r2SCAN-L run on ReB2-type RuB2 (P63/mmc), -1% uniaxial strain along [0001] finished: density of states N(E) averaged over approximately E_F ± 0.2 eV = 0.380 states/eV per atom, energy relative to the unstrained structure = 1.999 meV/atom, uniaxial stress (+ tensile, − compressive) = -7.380 GPa
DFT (r2SCAN) run on K2BiRuO6 (Fm-3m) (remark: doubtful) finished: density of states N(E) averaged over approximately E_F ± 0.2 eV = 0.515 states/eV per atom, largest local magnetic moment (spin contribution) = 0.800 Bohr magnetons
r2SCAN+SOC run on Ag4SrP2 (R-3m) finished: density of states N(E) averaged over approximately E_F ± 0.2 eV = 0.070 states/eV per atom
DFT (PBEsol) run on NiBi2 (C2/m), under uniaxial strain of +2.4% in the [001] direction finished: density of states N(E) averaged over approximately E_F ± 0.2 eV = 0.463 states/eV per atom, energy relative to the unstrained structure = 2.703 meV/atom, uniaxial stress (+ tensile, − compressive) = 1.528 GPa
hybrid DFT (HSE06) run on TiMoN2 (Amm2) finished: density of states N(E) averaged over approximately E_F ± 0.2 eV = 0.113 states/eV per atom
r2SCAN+SOC run on Ca4AgAs (P2/m) finished: density of states N(E) averaged over approximately E_F ± 0.2 eV = 0.508 states/eV per atom
HISS run on CdHg2STe2 (C222) finished: density of states N(E) averaged over approximately E_F ± 0.2 eV = 0.005 states/eV per atom
DFT-LDA run on Sb4O4TeS (Cmmm) finished: density of states N(E) averaged over approximately E_F ± 0.2 eV = 0.094 states/eV per atom
HSE03 run on MoAl5 (Amm2) finished: density of states N(E) averaged over approximately E_F ± 0.2 eV = 0.389 states/eV per atom
DFT-LDA run on TaNiP (P6_3/mmc), at the lattice parameters of HfNiP finished: density of states N(E) averaged over approximately E_F ± 0.2 eV = 0.331 states/eV per atom, largest local magnetic moment (spin contribution) = 0.000 Bohr magnetons
hybrid DFT (HSE06) run on V4AuAlC2 (P-6m2) finished: density of states N(E) averaged over approximately E_F ± 0.2 eV = 0.368 states/eV per atom
hybrid DFT (HSE06) run on Si3C (P63mc), on the lattice of Ge3C finished: density of states N(E) averaged over approximately E_F ± 0.2 eV = 0.030 states/eV per atom